Calculations on the point defect Ir_Ga in gallium arsenide GaAs (charge +1, spin 1/2, about C3v symmetry, nucleus: As with 1 Ir at 2.40 Å and 3 Ga at 2.48 Å, 2.4 Å from the atom with the most spin) with hybrid DFT (HSE06) (remark: sensitive to the k-mesh; rough, as it's sensitive to the k-mesh; the isotropic part lacks core polarization; in a test radical the isotropic part was over 25% off the all-electron value) yield a ⁷⁵As isotropic hyperfine coupling constant a_iso of 184 MHz and a b(⁷⁵As) (anisotropic hf term, A∥ = a + 2b) of 49.2 MHz.